DFT results

Q: What does DD-r2SCAN + one-dimensional multiphonon theory with HSE06 coupling give for a missing N atom (v_{N}) in wurtzite GaN (overall spin moment 1 μB when the defect charge is +2, 0 μB when it is +1) (remark: one charge is never the lowest (negative U); depends on where the coupling is taken; such values missed their lab check badly, and real capture can be far faster)?
A: The direct nonradiative multiphonon hole capture cross section at room temperature, initial charge state +1 is 4e-19 cm².

Task: estimate the r2SCAN + one-dimensional multiphonon theory with HSE06 coupling result for Hf at the Si position (Hf_{Si}) in beta-Si₃N₄ (overall spin moment 1 μB when the defect charge is -1, 0 μB when it is -2) (remark: such values missed their lab check badly, and real capture can be far faster).
Answer: electron capture cross section by direct multiphonon emission at room temperature for the defect in charge state -1 2.9e-18 cm²

Q: What does r2SCAN + one-dimensional multiphonon theory with HSE06 coupling give for Os at the Zr position (Os_{Zr}) in monoclinic ZrO₂ (overall spin moment 2 μB when the defect charge is +2, 3 μB when it is +1) (remark: a lower electronic state was found; the carrier changes its orbital on the way; the host also self-traps holes; from an extrapolated curve; such values missed their lab check badly, and real capture can be far faster)?
A: The direct nonradiative multiphonon hole capture cross section at room temperature, initial charge state +1 is 4.8e-18 cm².

Task: estimate the HISS + one-dimensional multiphonon theory with HSE06 coupling result for Ba at the Hf position (Ba_{Hf}) in monoclinic HfO₂ (P2₁/c) (overall spin moment 1 μB when the defect charge is +1, 0 μB when it is 0) (remark: the host also self-traps holes; near or past the s-wave limit, so it only shows fast capture; such values missed their lab check badly, and real capture can be far faster).
Answer: direct nonradiative multiphonon hole capture cross section at room temperature, initial charge state 0 6.3e-14 cm²

Task: estimate the r2SCAN + one-dimensional multiphonon theory with HSE06 coupling result for F at the C position (F_{C}) in 4H-SiC (quasi-cubic (k) C site, total magnetic moment 1 μB for q = 0 and 0 μB for q = -1, metastable configuration for q = -1) (remark: one charge would lose its carrier to a band; such values missed their lab check badly, and real capture can be far faster).
Answer: electron capture cross section by direct multiphonon emission at room temperature for the defect in charge state 0 3e-17 cm²

Task: estimate the HISS + one-dimensional multiphonon theory with HSE06 coupling result for Au on Si's site next to interstitial F in diamond cubic Si (Fd-3m) (net spin 0 μB at charge +2 and 1 μB at charge +1) (remark: it has rearranged away from the named sites; such values missed their lab check badly, and real capture can be far faster).
Answer: direct nonradiative multiphonon hole capture cross section at room temperature, initial charge state +1 1.8e-16 cm²

Task: estimate the DD-r2SCAN + one-dimensional multiphonon theory with HSE06 coupling result for W at the In position next to a H interstitial (W_{In}–Hᵢ) in InGaZnO₄ (P2/m) (cation-ordered model, 6-fold O-coordinated In site, mean neighbour distance 2.19 Å, spin moment 1 μB at charge +3 and 2 μB at charge +2) (remark: the pair isn't bound at some charges; from an extrapolated curve; other routes probably dominate; such values missed their lab check badly, and real capture can be far faster).
Answer: electron capture cross section by direct multiphonon emission at room temperature for the defect in charge state +3 4.5e-16 cm²

Task: estimate the r2SCAN + one-dimensional multiphonon theory with HSE06 coupling result for a missing Hf atom (v_{Hf}) in hafnon (HfSiO₄) (overall spin moment 1 μB when the defect charge is -1, 0 μB when it is -2) (remark: one charge is never the lowest (negative U); from an extrapolated curve; near or past the s-wave limit, so it only shows fast capture; such values missed their lab check badly, and real capture can be far faster).
Answer: direct nonradiative multiphonon hole capture cross section at room temperature, initial charge state -2 4.8e-13 cm²

Q: What does HISS + one-dimensional multiphonon theory with HSE06 coupling give for Cu at the In position (Cu_{In}) in c-In₂O₃ (In site in a shell of 6 O, mean radius 2.19 Å, charge states 0 and -1 with net moments of 2 μB and 1 μB respectively, the 0 state being metastable) (remark: the host also self-traps holes; from an extrapolated curve; other routes probably dominate; near or past the s-wave limit, so it only shows fast capture; such values missed their lab check badly, and real capture can be far faster)?
A: The direct nonradiative multiphonon hole capture cross section at room temperature, initial charge state -1 is 2e-14 cm².

Q: What does HSE06 + one-dimensional multiphonon theory give for Fe at the Al position (Fe_{Al}) in α-Al₂O₃ (R-3c) (overall spin moment 3 μB when the defect charge is +2, 2 μB when it is +1) (remark: such values missed their lab check badly, and real capture can be far faster)?
A: The direct nonradiative multiphonon hole capture cross section at room temperature, initial charge state +1 is 1e-19 cm², the direct nonradiative multiphonon hole capture cross section at T = 150 K, initial charge state +1 is 1.4e-20 cm², the direct nonradiative multiphonon hole capture cross section at T = 450 K, initial charge state +1 is 2.4e-19 cm², the hole trapping coefficient at room temperature via direct multiphonon emission, trap charge state +1 prior to capture is 8e-13 cm³/s and the activation energy of the hole capture cross section near 300 K for charge state +1 is 0.06 eV.

Q: What does r2SCAN + one-dimensional multiphonon theory with HSE06 coupling give for interstitial C in wurtzite AlN (P63mc) (net spin 2 μB at charge 0 and 1 μB at charge -1, in a metastable form at charge 0) (remark: the spin is unsure; other routes probably dominate; such values missed their lab check badly, and real capture can be far faster)?
A: The direct nonradiative multiphonon hole capture cross section at room temperature, initial charge state -1 is 3.2e-22 cm².

Task: estimate the DD-r2SCAN + one-dimensional multiphonon theory with HSE06 coupling result for Mn at the Zn position (Mn_{Zn}) in zincite (ZnO) (overall spin moment 4 μB when the defect charge is +1, 5 μB when it is 0) (remark: the carrier changes its orbital on the way; other routes probably dominate; such values missed their lab check badly, and real capture can be far faster).
Answer: electron capture cross section by direct multiphonon emission at room temperature for the defect in charge state +1 8.8e-18 cm²